Computed values

Compound & Space group & Case & Functional & Remark & Surface energy per unit area [J/m²] \\
\hline
(11$\bar{2}$0)-oriented Zn$_{2}$RbCsP$_{2}$ surface & P$\bar{3}$m1, trigonal & 4.1 Å thick film & HSE06 hybrid DFT & - & 0.30 \\
(10$\bar{1}$0)-oriented WTaGe surface & P$\bar{6}$2m, hexagonal & 18.3 Å thick film & HSE06 hybrid DFT & doubtful: it includes the strain energy of another functional's geometry & 2.67 \\
(110)-oriented Ta$_{2}$CN surface & Cmc2$_{1}$, orthorhombic & 8.2 Å thick film & GGA-PBEsol & - & 3.10 \\
(001)-oriented Al$_{2}$Zn$_{3}$Pd$_{2}$ surface & C2/m, monoclinic & 12.6 Å thick film & r2SCAN meta-GGA & - & 1.69 \\
(010)-oriented ZnCdMg$_{2}$S$_{4}$ surface & Cm, monoclinic & 9.9 Å thick film & PET-OMAD-S (machine-learned potential) & - & 0.49 \\
(11$\bar{2}$0)-oriented Sn$_{3}$CuAu$_{2}$ surface & P6$_{3}$22, hexagonal & 7.4 Å thick film & PET-MAD-S 1.6 (machine-learned potential) & - & 0.71 \\
(001)-oriented SnCdK$_{2}$S$_{4}$ surface & I$\bar{4}$2m, tetragonal & 13.4 Å thick film & HSE06 hybrid DFT & - & 0.75 \\
TiNb2 & I4/mmm & (100) surface, 11.4 Å film & r2SCAN meta-GGA & - & 2.08 \\
BaPtGa & P4/nmm & (100) surface, 6.9 Å film & rev-vdW-DF2 & doubtful: it includes the strain energy of another functional's geometry & 0.73 \\
(11$\bar{2}$0)-oriented K$_{2}$FrH$_{3}$ surface & P$\bar{3}$m1, trigonal & 8.3 Å thick film & HSE06 hybrid DFT & - & 0.22 \\
(11$\bar{2}$0)-oriented SnGe$_{4}$SSe$_{4}$ surface & R3m, rhombohedral & 7.9 Å thick film & PET-OMAD-S (machine-learned potential) & - & 0.30 \\
(001)-oriented AgScTe$_{2}$ surface & P$\bar{4}$2$_{1}$m, tetragonal & 4.6 Å thick film & HISS+SOC & doubtful: it includes the strain energy of another functional's geometry & 0.17 \\
(001)-oriented V$_{3}$SiC surface & Pnma, orthorhombic & 16.7 Å thick film & PET-OMAD-S (machine-learned potential) & - & 2.72 \\
(110)-oriented NiRh$_{3}$ surface & Pmmm, orthorhombic & 6.5 Å thick film & DFT-LDA & doubtful: it includes the strain energy of another functional's geometry & 2.70 \\
Pt5NiGe3 & Amm2 & (010) surface, 17.3 Å film & HSE06 hybrid DFT & doubtful: it includes the strain energy of another functional's geometry & 1.40 \\
YAgSe2 & P-421m & (001) surface, 4.3 Å film & GGA-PBEsol & - & 0.31 \\